Simulation summary

[binary-encounter-Bethe (BEB) theory on Hartree-Fock orbitals with an ωB97M-V threshold] gaseous PH2Br, name: bromophosphine (remark: not checked against measurements): total ionization cross section at an incident electron energy of 70 eV = 8.30 Å², total ionization cross section at an incident electron energy of 100 eV = 7.72 Å², total ionization cross section at an incident electron energy of 200 eV = 5.72 Å², total ionization cross section at an incident electron energy of 500 eV = 3.18 Å², total ionization cross section at an incident electron energy of 1000 eV = 1.88 Å²
[binary-encounter-Bethe (BEB) theory on Hartree-Fock orbitals with an ωB97M-V threshold] gaseous Zn(acac)2, name: bis(acetylacetonato)zinc (remark: not checked against measurements): total ionization cross section at an incident electron energy of 70 eV = 28.8 Å², total ionization cross section at an incident electron energy of 100 eV = 29.0 Å², total ionization cross section at an incident electron energy of 200 eV = 24.4 Å², total ionization cross section at an incident electron energy of 500 eV = 15.2 Å², total ionization cross section at an incident electron energy of 1000 eV = 9.45 Å²
[binary-encounter-Bethe (BEB) theory on Hartree-Fock orbitals with an ωB97M-V threshold] gaseous MoO2Et, name: ethyldioxomolybdenum (remark: not checked against measurements; Hartree-Fock's electronic state may differ from DFT's): total ionization cross section at an incident electron energy of 70 eV = 11.6 Å², total ionization cross section at an incident electron energy of 100 eV = 11.7 Å², total ionization cross section at an incident electron energy of 200 eV = 9.80 Å², total ionization cross section at an incident electron energy of 500 eV = 5.99 Å², total ionization cross section at an incident electron energy of 1000 eV = 3.69 Å²
[binary-encounter-Bethe (BEB) theory on Hartree-Fock orbitals with an ωB97M-V threshold] gaseous GeMe3(SiMe3), name: trimethyl(trimethylsilyl)germane (remark: not checked against measurements): total ionization cross section at an incident electron energy of 70 eV = 24.5 Å², total ionization cross section at an incident electron energy of 100 eV = 23.4 Å², total ionization cross section at an incident electron energy of 200 eV = 18.1 Å², total ionization cross section at an incident electron energy of 500 eV = 10.3 Å², total ionization cross section at an incident electron energy of 1000 eV = 6.21 Å²
[binary-encounter-Bethe (BEB) theory on Hartree-Fock orbitals with an ωB97M-V threshold] gaseous Te(SiMe3)F, name: fluoro(trimethylsilyl)tellurium (remark: not checked against measurements): total ionization cross section at an incident electron energy of 70 eV = 17.2 Å², total ionization cross section at an incident electron energy of 100 eV = 16.5 Å², total ionization cross section at an incident electron energy of 200 eV = 12.9 Å², total ionization cross section at an incident electron energy of 500 eV = 7.48 Å², total ionization cross section at an incident electron energy of 1000 eV = 4.51 Å²
[binary-encounter-Bethe (BEB) theory on Hartree-Fock orbitals with an ωB97M-V threshold] gaseous C6HF5, name: pentafluorobenzene (remark: not checked against measurements): total ionization cross section at an incident electron energy of 70 eV = 12.5 Å², total ionization cross section at an incident electron energy of 100 eV = 13.3 Å², total ionization cross section at an incident electron energy of 200 eV = 11.9 Å², total ionization cross section at an incident electron energy of 500 eV = 7.74 Å², total ionization cross section at an incident electron energy of 1000 eV = 4.89 Å²
[binary-encounter-Bethe (BEB) theory on Hartree-Fock orbitals with an ωB97M-V threshold] gaseous Ag(OH), name: hydroxosilver (remark: not checked against measurements; Hartree-Fock's electronic state may differ from DFT's): total ionization cross section at an incident electron energy of 70 eV = 7.30 Å², total ionization cross section at an incident electron energy of 100 eV = 7.40 Å², total ionization cross section at an incident electron energy of 200 eV = 6.36 Å², total ionization cross section at an incident electron energy of 500 eV = 4.03 Å², total ionization cross section at an incident electron energy of 1000 eV = 2.52 Å²
[binary-encounter-Bethe (BEB) theory on Hartree-Fock orbitals with an ωB97M-V threshold] gaseous CoF(CO)2, name: dicarbonylfluorocobalt (remark: not checked against measurements; Hartree-Fock's electronic state may differ from DFT's): total ionization cross section at an incident electron energy of 70 eV = 7.78 Å², total ionization cross section at an incident electron energy of 100 eV = 8.35 Å², total ionization cross section at an incident electron energy of 200 eV = 7.75 Å², total ionization cross section at an incident electron energy of 500 eV = 5.23 Å², total ionization cross section at an incident electron energy of 1000 eV = 3.37 Å²
[binary-encounter-Bethe (BEB) theory on Hartree-Fock orbitals with an ωB97M-V threshold] gaseous SiF(OH)2, name: fluorodihydroxosilicon (remark: not checked against measurements): total ionization cross section at an incident electron energy of 70 eV = 6.54 Å², total ionization cross section at an incident electron energy of 100 eV = 6.76 Å², total ionization cross section at an incident electron energy of 200 eV = 5.87 Å², total ionization cross section at an incident electron energy of 500 eV = 3.71 Å², total ionization cross section at an incident electron energy of 1000 eV = 2.32 Å²
[binary-encounter-Bethe (BEB) theory on Hartree-Fock orbitals with an ωB97M-V threshold] gaseous TeO(OH), name: hydroxooxotellurium (remark: not checked against measurements): total ionization cross section at an incident electron energy of 70 eV = 7.14 Å², total ionization cross section at an incident electron energy of 100 eV = 7.08 Å², total ionization cross section at an incident electron energy of 200 eV = 5.78 Å², total ionization cross section at an incident electron energy of 500 eV = 3.48 Å², total ionization cross section at an incident electron energy of 1000 eV = 2.13 Å²
[binary-encounter-Bethe (BEB) theory on Hartree-Fock orbitals with an ωB97M-V threshold] gaseous ZnH(OEt), name: ethoxohydridozinc (remark: not checked against measurements): total ionization cross section at an incident electron energy of 70 eV = 9.87 Å², total ionization cross section at an incident electron energy of 100 eV = 9.90 Å², total ionization cross section at an incident electron energy of 200 eV = 8.37 Å², total ionization cross section at an incident electron energy of 500 eV = 5.30 Å², total ionization cross section at an incident electron energy of 1000 eV = 3.36 Å²
[binary-encounter-Bethe (BEB) theory on Hartree-Fock orbitals with an ωB97M-V threshold] gaseous Sn(allyl)Cl3, name: (allyl)trichlorotin (remark: not checked against measurements): total ionization cross section at an incident electron energy of 70 eV = 19.0 Å², total ionization cross section at an incident electron energy of 100 eV = 18.3 Å², total ionization cross section at an incident electron energy of 200 eV = 14.2 Å², total ionization cross section at an incident electron energy of 500 eV = 8.19 Å², total ionization cross section at an incident electron energy of 1000 eV = 4.92 Å²
[binary-encounter-Bethe (BEB) theory on Hartree-Fock orbitals with an ωB97M-V threshold] gaseous CH2FCF2, name: 1,1,2-trifluoroethyl radical (remark: not checked against measurements): total ionization cross section at an incident electron energy of 70 eV = 6.04 Å², total ionization cross section at an incident electron energy of 100 eV = 6.51 Å², total ionization cross section at an incident electron energy of 200 eV = 5.96 Å², total ionization cross section at an incident electron energy of 500 eV = 3.93 Å², total ionization cross section at an incident electron energy of 1000 eV = 2.50 Å²
[binary-encounter-Bethe (BEB) theory on Hartree-Fock orbitals with an ωB97M-V threshold] gaseous MoI4, name: molybdenum tetraiodide (remark: not checked against measurements; its ionization threshold is unsure; Hartree-Fock's electronic state may differ from DFT's): total ionization cross section at an incident electron energy of 70 eV = 23.9 Å², total ionization cross section at an incident electron energy of 100 eV = 22.0 Å², total ionization cross section at an incident electron energy of 200 eV = 16.2 Å², total ionization cross section at an incident electron energy of 500 eV = 9.00 Å², total ionization cross section at an incident electron energy of 1000 eV = 5.33 Å²
[binary-encounter-Bethe (BEB) theory on Hartree-Fock orbitals with an ωB97M-V threshold] gaseous PMe2(NCO), name: (isocyanato)dimethylphosphine (remark: not checked against measurements): total ionization cross section at an incident electron energy of 70 eV = 12.8 Å², total ionization cross section at an incident electron energy of 100 eV = 12.6 Å², total ionization cross section at an incident electron energy of 200 eV = 10.2 Å², total ionization cross section at an incident electron energy of 500 eV = 6.04 Å², total ionization cross section at an incident electron energy of 1000 eV = 3.68 Å²
[binary-encounter-Bethe (BEB) theory on Hartree-Fock orbitals with an ωB97M-V threshold] gaseous WOF2, name: difluorooxotungsten (remark: not checked against measurements; Hartree-Fock's electronic state may differ from DFT's): total ionization cross section at an incident electron energy of 70 eV = 6.84 Å², total ionization cross section at an incident electron energy of 100 eV = 7.14 Å², total ionization cross section at an incident electron energy of 200 eV = 6.34 Å², total ionization cross section at an incident electron energy of 500 eV = 4.09 Å², total ionization cross section at an incident electron energy of 1000 eV = 2.59 Å²
[binary-encounter-Bethe (BEB) theory on Hartree-Fock orbitals with an ωB97M-V threshold] gaseous SiCl3(NMe2), name: trichloro(dimethylamino)silane (remark: not checked against measurements): total ionization cross section at an incident electron energy of 70 eV = 18.7 Å², total ionization cross section at an incident electron energy of 100 eV = 18.2 Å², total ionization cross section at an incident electron energy of 200 eV = 14.3 Å², total ionization cross section at an incident electron energy of 500 eV = 8.29 Å², total ionization cross section at an incident electron energy of 1000 eV = 5.00 Å²
[binary-encounter-Bethe (BEB) theory on Hartree-Fock orbitals with an ωB97M-V threshold] gaseous ZnBrI, name: bromoiodozinc (remark: not checked against measurements): total ionization cross section at an incident electron energy of 70 eV = 11.6 Å², total ionization cross section at an incident electron energy of 100 eV = 10.8 Å², total ionization cross section at an incident electron energy of 200 eV = 8.32 Å², total ionization cross section at an incident electron energy of 500 eV = 4.93 Å², total ionization cross section at an incident electron energy of 1000 eV = 3.04 Å²
[binary-encounter-Bethe (BEB) theory on Hartree-Fock orbitals with an ωB97M-V threshold] gaseous AlFI, name: fluoroiodoaluminium (remark: not checked against measurements): total ionization cross section at an incident electron energy of 70 eV = 8.76 Å², total ionization cross section at an incident electron energy of 100 eV = 8.18 Å², total ionization cross section at an incident electron energy of 200 eV = 6.18 Å², total ionization cross section at an incident electron energy of 500 eV = 3.53 Å², total ionization cross section at an incident electron energy of 1000 eV = 2.12 Å²
[binary-encounter-Bethe (BEB) theory on Hartree-Fock orbitals with an ωB97M-V threshold] gaseous CoCl(CO)3, name: tricarbonylchlorocobalt (remark: not checked against measurements; Hartree-Fock's electronic state may differ from DFT's; a ground state's spin is unsure): total ionization cross section at an incident electron energy of 70 eV = 12.4 Å², total ionization cross section at an incident electron energy of 100 eV = 12.8 Å², total ionization cross section at an incident electron energy of 200 eV = 11.2 Å², total ionization cross section at an incident electron energy of 500 eV = 7.14 Å², total ionization cross section at an incident electron energy of 1000 eV = 4.50 Å²
[binary-encounter-Bethe (BEB) theory on Hartree-Fock orbitals with an ωB97M-V threshold] gaseous ReS2, name: rhenium disulfide (remark: not checked against measurements; Hartree-Fock's electronic state may differ from DFT's): total ionization cross section at an incident electron energy of 70 eV = 11.7 Å², total ionization cross section at an incident electron energy of 100 eV = 11.0 Å², total ionization cross section at an incident electron energy of 200 eV = 8.42 Å², total ionization cross section at an incident electron energy of 500 eV = 4.82 Å², total ionization cross section at an incident electron energy of 1000 eV = 2.89 Å²
[binary-encounter-Bethe (BEB) theory on Hartree-Fock orbitals with an ωB97M-V threshold] gaseous PH2(NH2), name: aminophosphine (remark: not checked against measurements): total ionization cross section at an incident electron energy of 70 eV = 6.83 Å², total ionization cross section at an incident electron energy of 100 eV = 6.51 Å², total ionization cross section at an incident electron energy of 200 eV = 5.02 Å², total ionization cross section at an incident electron energy of 500 eV = 2.88 Å², total ionization cross section at an incident electron energy of 1000 eV = 1.73 Å²
[binary-encounter-Bethe (BEB) theory on Hartree-Fock orbitals with an ωB97M-V threshold] gaseous Ti(vinyl)(OMe)3, name: trimethoxo(vinyl)titanium (remark: not checked against measurements; Hartree-Fock's electronic state may differ from DFT's): total ionization cross section at an incident electron energy of 70 eV = 20.4 Å², total ionization cross section at an incident electron energy of 100 eV = 20.4 Å², total ionization cross section at an incident electron energy of 200 eV = 16.8 Å², total ionization cross section at an incident electron energy of 500 eV = 10.2 Å², total ionization cross section at an incident electron energy of 1000 eV = 6.23 Å²
[binary-encounter-Bethe (BEB) theory on Hartree-Fock orbitals with an ωB97M-V threshold] gaseous HfCpF3, name: (cyclopentadienyl)trifluorohafnium (remark: not checked against measurements; Hartree-Fock's electronic state may differ from DFT's): total ionization cross section at an incident electron energy of 70 eV = 15.1 Å², total ionization cross section at an incident electron energy of 100 eV = 15.4 Å², total ionization cross section at an incident electron energy of 200 eV = 13.2 Å², total ionization cross section at an incident electron energy of 500 eV = 8.22 Å², total ionization cross section at an incident electron energy of 1000 eV = 5.12 Å²
[binary-encounter-Bethe (BEB) theory on Hartree-Fock orbitals with an ωB97M-V threshold] gaseous guan, name: the neutral radical of the N,N'-diisopropyl-2-dimethylamidoguanidinato ligand (remark: not checked against measurements): total ionization cross section at an incident electron energy of 70 eV = 27.8 Å², total ionization cross section at an incident electron energy of 100 eV = 27.5 Å², total ionization cross section at an incident electron energy of 200 eV = 22.1 Å², total ionization cross section at an incident electron energy of 500 eV = 13.1 Å², total ionization cross section at an incident electron energy of 1000 eV = 7.96 Å²
[binary-encounter-Bethe (BEB) theory on Hartree-Fock orbitals with an ωB97M-V threshold] gaseous TiF3, name: titanium trifluoride (remark: not checked against measurements; Hartree-Fock's electronic state may differ from DFT's): total ionization cross section at an incident electron energy of 70 eV = 5.16 Å², total ionization cross section at an incident electron energy of 100 eV = 5.66 Å², total ionization cross section at an incident electron energy of 200 eV = 5.36 Å², total ionization cross section at an incident electron energy of 500 eV = 3.63 Å², total ionization cross section at an incident electron energy of 1000 eV = 2.33 Å²
[binary-encounter-Bethe (BEB) theory on Hartree-Fock orbitals with an ωB97M-V threshold] gaseous Pt(CO)3, name: tricarbonylplatinum (remark: not checked against measurements; Hartree-Fock's electronic state may differ from DFT's): total ionization cross section at an incident electron energy of 70 eV = 13.1 Å², total ionization cross section at an incident electron energy of 100 eV = 13.3 Å², total ionization cross section at an incident electron energy of 200 eV = 11.3 Å², total ionization cross section at an incident electron energy of 500 eV = 7.06 Å², total ionization cross section at an incident electron energy of 1000 eV = 4.39 Å²
[binary-encounter-Bethe (BEB) theory on Hartree-Fock orbitals with an ωB97M-V threshold] gaseous GaMe2(OSiMe3), name: dimethyl(trimethylsiloxo)gallium (remark: not checked against measurements): total ionization cross section at an incident electron energy of 70 eV = 21.6 Å², total ionization cross section at an incident electron energy of 100 eV = 21.2 Å², total ionization cross section at an incident electron energy of 200 eV = 17.0 Å², total ionization cross section at an incident electron energy of 500 eV = 10.1 Å², total ionization cross section at an incident electron energy of 1000 eV = 6.23 Å²
[binary-encounter-Bethe (BEB) theory on Hartree-Fock orbitals with an ωB97M-V threshold] gaseous Ta(SiMe3)F4, name: tetrafluoro(trimethylsilyl)tantalum (remark: not checked against measurements; Hartree-Fock's electronic state may differ from DFT's): total ionization cross section at an incident electron energy of 70 eV = 17.7 Å², total ionization cross section at an incident electron energy of 100 eV = 18.0 Å², total ionization cross section at an incident electron energy of 200 eV = 15.2 Å², total ionization cross section at an incident electron energy of 500 eV = 9.41 Å², total ionization cross section at an incident electron energy of 1000 eV = 5.84 Å²
[binary-encounter-Bethe (BEB) theory on Hartree-Fock orbitals with an ωB97M-V threshold] gaseous SeH(OiPr), name: hydrido(isopropoxo)selenium (remark: not checked against measurements): total ionization cross section at an incident electron energy of 70 eV = 13.5 Å², total ionization cross section at an incident electron energy of 100 eV = 13.1 Å², total ionization cross section at an incident electron energy of 200 eV = 10.4 Å², total ionization cross section at an incident electron energy of 500 eV = 6.10 Å², total ionization cross section at an incident electron energy of 1000 eV = 3.69 Å²
[binary-encounter-Bethe (BEB) theory on Hartree-Fock orbitals with an ωB97M-V threshold] gaseous SiOI, name: iodooxosilicon (remark: not checked against measurements): total ionization cross section at an incident electron energy of 70 eV = 8.92 Å², total ionization cross section at an incident electron energy of 100 eV = 8.46 Å², total ionization cross section at an incident electron energy of 200 eV = 6.49 Å², total ionization cross section at an incident electron energy of 500 eV = 3.71 Å², total ionization cross section at an incident electron energy of 1000 eV = 2.22 Å²
[binary-encounter-Bethe (BEB) theory on Hartree-Fock orbitals with an ωB97M-V threshold] gaseous PHEt, name: ethylhydridophosphorus (remark: not checked against measurements): total ionization cross section at an incident electron energy of 70 eV = 9.63 Å², total ionization cross section at an incident electron energy of 100 eV = 9.15 Å², total ionization cross section at an incident electron energy of 200 eV = 6.99 Å², total ionization cross section at an incident electron energy of 500 eV = 3.98 Å², total ionization cross section at an incident electron energy of 1000 eV = 2.38 Å²